When Sr3ScGaO6 (R-3c, no. 167) (ion: H, by: interstitial, directions: 1) is calculated with r²SCAN (on a learned potential's structures, which DFT didn't relax again where its forces were small, with any size correction from that potential's own relaxations), the H interstitial migration barrier is 0.50 eV.